Computed values

We ran r2SCANh on Au₂S in Pn-3m and found that its net spin moment is 0.0 μB per atom.

When Cu₃Si in P6₃/mmc is calculated with r2SCAN, the atomic volume is 12 Å^3/atom.

We ran r2SCAN on Si5As2 in Cmcm and found that its B_0 is 56 GPa.

We ran r2SCAN on CsSnBi in C222₁ and found that its lattice thermal conductivity κ_a at room temperature from r2SCAN BTE calculations is 0.25 W/m·K, its lattice contribution to the thermal conductivity along b at room temperature (Boltzmann transport, r2SCAN meta-GGA) is 0.27 W/m·K, its κ_L,c(300 K) from DFT (r2SCAN) + phonon BTE is 0.26 W/m·K, its κ-weighted median phonon MFP (r2SCAN, BTE, 300 K) is 13.0 nm, its direction-averaged phonon thermal conductivity of the isotopically pure crystal at room temperature from the Boltzmann transport equation with r2SCAN is 0.26 W/m·K and its relative weight of four-phonon processes in the scattering of heat-conducting phonons at room temperature (r2SCAN Boltzmann transport) is 12.0 %.